First-principles data

The O interstitial (O_i) in ordered InAs0.25P0.75 (space group #215) was studied in the study of a defect (r2SCAN+rVV10, against HSE06's band edges), where its E_f(defect) at E_F = (E_V + E_C)/2 for the most favorable chemical potentials equals 1.91 eV and its formation energy of the interstitial with the Fermi level at midgap, referenced to the pure element equals -1.36 eV.